Q: What does rev-vdW-DF2 give for the band of the umbrella of CH3 bonded to N (2 modes per cell) at the reacting site before the step O-H* + (O)2Hf(C5H5)(NMe2)* → (O)3Hf(C5H5)* + HNMe2 (earlier: HfCp(NMe2)3 binds at O-H and loses NMe2 as HNMe2, then the grafted group loses NMe2 as HNMe2 to another O-H) on amorphous SiO₂ with a surface OH density of 4.1 nm⁻² (computational cell 1.5 nm² in area) (remark: not checked against measurements; one small patch, and a learned potential made the glass)?
A: The infrared band strength per cell for out-of-plane polarisation is 0.3 km/mol.

Q: What does r²SCAN give for F at the Cu/rock-salt TaN coincidence interface (Cu(111) ∥ TaN(111), Ta-terminated) (solute at the most open of the Cu sites, 0.72 nm² of interface per solute, matching 13:9 surface unit cells, rotated 13.9°, TaN at -2.3% and -2.3% strain) (remark: not checked against measurements; an idealized interface, with no sites tried inside the TaN; the partner has distorted; the solute relaxes over 1 Å off that site)?
A: The segregation energy from substitutional solution in bulk copper (negative when the solute is bound) is -1.06 eV.

Task: estimate the optB88-vdW//rev-vdW-DF2 result for HCOOH(ads) → COOH(ads) + H(ads) on acetylacetonate-covered Ir(111) (1.9 ligands/nm²) (1.61 nm² cell, acac: acetylacetonate) (remark: the same calculation in rev-vdW-DF2 missed its lab check on clean surfaces' barriers; any barrier to entering the layer is left out).
Answer: transition-state energy referenced to the vapour-phase reactant -0.27 eV

Q: What does ωB97X-D3(BJ) give for gaseous Zr(OH)2Cl2?
A: The dipole moment is 3.94 D.

Q: What does r²SCAN+rVV10 give for the reaction Ga-O + H2 → Ga-H + H-O of one molecule with one Ga-O bond in glassy Ga₂O₃ (for one representative 1.87 Å Ga–O bond, attacked Ga coordinated by 4 O, leaving O by 3 Ga, at 111° and 121° to the breaking bond) (remark: this method missed its lab check on reaction energies; a learned potential made the glass; other bonds change too; the search is unsure in glasses with a metal; reducing the cations instead may be far more favourable)?
A: The reaction energy relative to the gas-phase molecule and the pristine glass (negative = exothermic) is 1.18 eV.

Task: estimate the PBEsol ΔSCF on r²SCAN+rVV10 geometries result for an O atom (bonded to C, and to C of the surface; accepting an H bond from O) of intact adsorbed acetylacetone (enol) on bare diamond(100), with symmetric dimers (2×1) (adsorbed at a surface density of 0.99 × 10¹⁴ per cm²) (remark: at best metastable, as a reacted form is lower).
Answer: O 1s binding energy (referenced to the vacuum level of the adsorbate-free surface, calibrated to one measured line) 538.10 eV

Q: What does TASK on r²SCAN geometries give for MgZnO2 (Pmc21) with Ce on 12.5% of the Mg sites (2.6×10²¹ cm⁻³) (ordered alloy, periodic array of neutral dopants, at the undoped r2SCAN lattice, no spin-orbit coupling) (remark: not checked against measurements)?
A: The mean energy of the lowest majority-spin Ce f level in the conduction band (above the valence band edge) is 4.73 eV, the bottom of the lowest majority-spin Ce f level in the conduction band (above the valence band edge) is 4.56 eV, the top of the lowest majority-spin Ce f level in the conduction band (above the valence band edge) is 5.19 eV, the filling of the lowest majority-spin Ce f level in the conduction band is 80 % and the share on Ce of the lowest majority-spin Ce f level in the conduction band is 86 %.

Task: estimate the r²SCAN-D4/SMD//B3LYP-D4 result for OH⁻-induced rupture of the Ge–Ge bond in the model germanium cluster GeH(GeH₃)₂-GeH₃ in water with N(CH₃)₄⁺ present (3 additional explicit water molecules, 1 M preassociated etchant, direct pathway without adduct formation) (remark: this method missed its lab check; ωB97M-V's barriers for Ge and SiGe are far above those from measured etch rates).
Answer: maximum Gibbs energy rise from the reactants or any minimum to a later transition state at 25 °C 96.0 kJ/mol and decadic logarithm of the Eyring–Polanyi rate per bond in s⁻¹ at 25 °C with the pre-formed etchant complex at 1 mol dm⁻³ -4.0

Task: estimate the ωB97M-V//ωB97X-D3(BJ) result for the gas-phase ion-pair formation e⁻ + MoCl4(thf)2 → MoCl4(thf)⁻ + THF⁺ + e⁻ (thf: tetrahydrofuran) (remark: not checked against measurements).
Answer: 0 K thermochemical threshold energy 7.27 eV

Q: What does PBEsol ΔSCF on r²SCAN+rVV10 geometries give for an N atom (bonded to 2 C and Sn; one of 2 alike) of intact adsorbed Sn(NMe2)4 on clean GaN(101̄0) (adsorbed at a surface density of 1.01 × 10¹⁴ per cm²) (remark: not checked against measurements)?
A: The N 1s core-level shift relative to N bonded to 2 C and Sn in gas-phase Sn(NMe2)4 is -0.38 eV.

Q: What does RPBE ΔSCF on r²SCAN+rVV10 geometries give for an N atom (bonded to C and W, and to 2 Ru of the surface) of intact adsorbed W(NtBu)2(NMe2)2 on pristine Ru(0001) (adsorbed at a surface density of 0.63 × 10¹⁴ per cm²) (remark: its lab check passed, but had no case like this; partly dissociated, with a bond stretched by over 18%; at best metastable, as a reacted form is lower)?
A: The N 1s core-level binding energy relative to EF (calibrated against one experimental peak) is 397.18 eV.

Q: What does r²SCAN on HSE06 geometries give for an interstitial Ni atom in corundum (Al₂O₃) (charge +2, spin 1, about S6 symmetry, nucleus: Ni with 6 O at 1.97 Å and 2 Al at 2.24 Å, part of the defect and with the most spin) (remark: transition-metal guests' couplings missed their lab check; much of the isotropic part may be the PAW potential's error; the orbital term is left out, and may be large)?
A: The ⁶¹Ni isotropic hyperfine coupling constant a_iso is 65.4 MHz.

Task: estimate the GGA-PBEsol result for Pt_2 on θ-TaN(0001) terminated by 1 ML NH at the next N sites (lowest-energy flat-lying configuration) (remark: an idealized termination).
Answer: smallest Pt-Pt separation within the cluster 2.45 Å, d_min to surface H 1.81 Å, Σq_Bader over the cluster atoms -0.18 e, net Hirshfeld spin moment of the cluster 0.0 μB and adhesion energy of the cluster to the support, without cluster relaxation energy (positive = attractive) 1.76 eV

Q: What does PBEsol on r²SCAN geometries give for a recoiling As atom in AlAs (F-43m) (bonded to 4 Al, 144-atom cell at 0 K, kicked along [0.32 -0.48 1], 26° from pointing at a bonded neighbour, on a line that passes 1.1 Å from the Al atom 2.2 Å ahead, one trajectory after a recoil of 18.8 eV) (remark: not checked against measurements)?
A: The total formation energy of the relaxed residual defects is 4.61 eV.

Q: What does r²SCAN+rVV10 give for the band of the antisymmetric deformation of CH3 bonded to N (mixed with the antisymmetric deformation of CH3 bonded to C; 6 modes per cell) at the reacting site after the step N-H* + Hf(NEtMe)4 → N-Hf(NEtMe)3* + HNEtMe on Si(100)-2×1 saturated with one NH₂ and one H per dimer (NH₂ groups aligned on one side of the row) (computational cell 1.2 nm² in area) (remark: the product may have lower forms)?
A: The intensity-weighted mean harmonic frequency is 1480 cm-1 and the harmonic band position after H → D exchange is 1061 cm-1.

Task: estimate the PBEsol ΔSCF on r²SCAN+rVV10 geometries result for a surface Ni atom (bonded to 5 Si, and to I of the adsorbate; 0.3 Å above the adsorbate-free surface's top heavy atom) beside intact adsorbed HI on clean NiSi(010) (Pnma setting, b the shortest axis) (adsorbed at a surface density of 0.89 × 10¹⁴ per cm²) (remark: its lab check passed, but had no case like this; the thin slab distorts; the surface is metastable, as it has a lower form; at best metastable, as a reacted form is lower).
Answer: EB(Ni 2p3/2) − EB(substrate Ni 2p3/2) -0.92 eV

Q: What does HSE06 on r²SCAN geometries give for an O atom (bonded to 1 In, 1 Ga and 1 Zn; 3.69 Å from the defect) at an O vacancy holding two H (charge 0; as two H on metals; the missing O was bonded to 1 In, 1 Ga and 1 Zn; nearest metals Ga at 1.8 Å, Zn at 1.9 Å, In at 2.2 Å, Ga at 3.2 Å and Ga at 3.5 Å) in amorphous In-Ga-Zn-O (In:Ga:Zn = 3:2:1) (remark: such values missed their lab check; a learned potential made the glass)?
A: The ¹⁷O QCC (C_Q) is 5.08 MHz.

Task: estimate the r²SCAN result for a Ga atom (bonded to 5 O; 3.54 Å from the defect) at interstitial H (charge -1; as a hydroxyl; nearest metals Ga at 2.4 Å, Ga at 2.7 Å, In at 2.7 Å, Ga at 2.8 Å and In at 3.2 Å) in amorphous In-Ga oxide (In:Ga = 1:5) (remark: not checked against measurements; a learned potential made the glass; it may ionize in a larger cell; metals trap two of the electrons, and in HSE06 such forms are almost never as stable as charge +1; without the cell's charged background, about 0.2 eV higher per unit of positive charge; with the core hole its sign may differ).
Answer: initial-state gallium 1s core-electron binding energy minus its mean value in the film without defects 0.13 eV and initial-state chemical shift of the Ga 1s XPS binding energy from the same atom's defect-free value 0.02 eV

Task: estimate the HSE result for a substitutional Mg impurity at the Si site complexed with a Si antisite on the C site in 4H-SiC (on the quasi-cubic site of C and the quasi-cubic site of Si, net spin 1 μB at charge +3 and 2 μB at charge +2) (remark: it has rearranged away from the named sites; one charge is never the lowest (negative U); such values missed their lab check).
Answer: lattice relaxation energy in charge state +3, starting from the relaxed structure of charge state +2 0.49 eV and lattice relaxation energy in charge state +2, starting from the relaxed structure of charge state +3 0.69 eV

Q: What does r²SCAN give for SiGe (space group F-43m) doped with 3.7×10²⁰ cm⁻³ Se occupying 1.56% of the Ge sublattice (ordered alloy, periodic dopants in charge state q = 0, undoped lattice parameters from r2SCAN, w/o SOC) (remark: not checked against measurements; its carriers are neither clearly free nor bound; the conduction band edge is ill-defined)?
A: The ΔE of the lowest split CBM level (doped minus undoped) is -0.187 eV, the spectral weight of the lowest sublevel of the split CBM is 50 %, the shift with doping of the next-to-lowest level of the split conduction band minimum (CBM) is 0.046 eV, the spectral weight of the second-lowest sublevel of the split CBM is 25 %, the shift of the third-lowest component of the split CBM relative to the undoped CBM is 0.199 eV and the share of spectral weight in the third-lowest sublevel of the split CBM is 24 %.

Task: estimate the r²SCAN result for an O atom (bonded to 4 In; 3.63 Å from the defect) at an O vacancy holding two H (charge +2; as one H on metal and a hydroxyl; the missing O was bonded to 4 In; nearest metals In at 2.1 Å, In at 2.1 Å, In at 2.4 Å, In at 2.6 Å and In at 3.5 Å) in non-crystalline In₂O₃ (remark: not checked against measurements; a learned potential made the glass; without the cell's charged background, about 0.2 eV higher per unit of positive charge; with the core hole its sign may differ).
Answer: initial-state oxygen 1s core-electron binding energy minus its mean value in the film without defects -0.04 eV and initial-state chemical shift of the O 1s XPS binding energy from the same atom's defect-free value 0.01 eV

Task: estimate the r²SCAN result for an O atom (bonded to 2 Ga and 2 Zn; 2.93 Å from the defect) at an O vacancy holding two H (charge +2; as one H on metal and a hydroxyl; the missing O was bonded to 3 Ga; nearest metals Ga at 1.8 Å, Ga at 1.8 Å, Ga at 2.5 Å, Ga at 3.3 Å and Ga at 3.4 Å) in amorphous Ga-Zn oxide (Ga:Zn = 5:1) (remark: not checked against measurements; a learned potential made the glass; without the cell's charged background, about 0.2 eV higher per unit of positive charge; with the core hole its sign may differ).
Answer: initial-state oxygen 1s core-electron binding energy minus its mean value in the film without defects 0.42 eV and initial-state chemical shift of the O 1s XPS binding energy from the same atom's defect-free value 0.18 eV

Task: estimate the r²SCAN+rVV10 result for the reaction H* + H* → H2(g) (recombinative desorption) at two top atoms that face each other across a trough (In-H and N-H) on otherwise adsorbate-free InN(101̄0) surface (slab model with a 1.61 nm² lateral cell).
Answer: Bader atomic charge Q(In) of the reacting atom in the transition-state structure 1.48 e and Bader atomic charge Q(N) of the reacting atom in the transition-state structure -1.43 e

Task: estimate the DD-PBE0 on HSE06 geometries result for a substitutional Li impurity at the Zn site complexed with a substitutional S impurity at the O site in ZnO (charge 0, spin 1/2, about Cs symmetry, nucleus: O with 4 Zn at 1.95 to 1.99 Å, 3.29 Å from the atom with the most spin, mean of 2 alike) (remark: this charge is never the stable one).
Answer: ¹⁷O isotropic hyperfine coupling constant -2.51 MHz, uniaxial hyperfine constant b of the oxygen-17 nucleus (A∥ = a + 2b) -4.19 MHz, ¹⁷O quadrupole coupling constant -0.81 MHz and integrated spin magnetization in the atom's Voronoi volume 0.023 electrons